DFT results

Nb3O8Zr [Cmmm, #65] was studied in PBEsol, where its energy of formation equals -2.72 eV/atom.
Within PBE+U, Na4TlVO4 [Pmmn] is found to have an energy of formation of -1.67 eV/atom.
La2ZnZrO6 [R-3] was studied in PBEsol, where its energy of formation equals -3.11 eV/atom.
Within r2SCAN, Ge4MoTi [P2/c, #13] is found to have an energy of formation of -0.20 eV/atom.